DFT results

| Crystal | Case | Theory | Remark | Nuclear quadrupole interaction constant C_Q(¹¹⁵In) [MHz] |
|---|---|---|---|---|
| amorphous InGaZnO4 (cooled at 3 K/ps) | In atom (bonded to 6 O; 2.50 Å from the defect) at interstitial H (charge -1; as H on metal; nearest metals Zn at 1.6 Å, Zn at 1.9 Å, In at 2.5 Å, Zn at 2.7 Å and In at 2.8 Å) | HSE06 on r²SCAN geometries | such values missed their lab check, which had only other elements; a learned potential made the glass; usually not the lowest form at this charge; includes a lasting rearrangement of the glass | 228 |